Computed values

Q: What does BLYP give for a (110)-oriented V2Pt3Zn surface (space group P4/mmm) (7.7 Å film)?
A: The computed band gap is 0.00 eV.

Q: What does rMS-RPBEl give for a sheet of V2CS2 (space group P-3m1) (1 layer) (remark: doubtful: it includes the strain energy of another functional's geometry)?
A: The formation energy is -0.73 eV/atom.

Task: estimate the AM05 result for a neutral Ca vacancy in CaRuCoSi2 (space group I-4m2) (25-atom cell).
Answer: density of states within about 0.4 eV of the Fermi level 0.504 states/eV per atom

Task: estimate the DFT (PBEsol) result for a neutral N interstitial in Th7Te12 (space group P-6) (38-atom cell).
Answer: density of states within about 0.4 eV of the Fermi level 0.328 states/eV per atom

Q: What does PBEsol+DMFT give for FePtMn2Ni4 (space group Amm2)?
A: The largest lasting moment of a d shell in the paramagnet is 3.432 μB and the largest instantaneous moment of a d shell is 3.621 μB.

Q: What does MS1 give for a tin substitutional on indium (Sn(In)) in Zr2InC (space group R-3m) (1 in 7) (remark: doubtful: it includes the strain energy of another functional's geometry)?
A: The substitution energy is -0.41 eV.

Task: estimate the HSE12s result for a neutral zirconium antisite on the palladium site (Zr(Pd)) in ZrPdIn5 (space group P4/mmm) (28-atom cell).
Answer: density of states within about 0.4 eV of the Fermi level 0.405 states/eV per atom

Q: What does DFT (PBEsol) give for a (110)-oriented Fe2CoNi surface (space group Pmmm) (6.1 Å film)?
A: The mean distance to the nearest neighbour is 2.447 Å, the distance between the film's outermost nuclei is 4.023 Å and the shortest distance between two atoms is 2.443 Å.

Q: What does DFT-LDA give for a (001)-oriented AgCu surface (space group Cmmm) (9.6 Å film)?
A: The work function is 4.30 eV.

Q: What does DFT-LDA give for Ti5Te (space group Cmmm) (remark: doubtful: it includes the strain energy of another functional's geometry)?
A: The formation energy is -0.20 eV/atom.

Task: estimate the SOGGA result for a (10-10)-oriented slab of Cu5Al (about 8 Å thick ({11-20} on the underlying hexagonal axes), with Ru for the outermost Cu).
Answer: work function 4.83 eV

Task: estimate the vdW-DF-C09 result for Nb2SSe3 (space group P-6m2).
Answer: density of states within about 0.4 eV of the Fermi level 0.743 states/eV per atom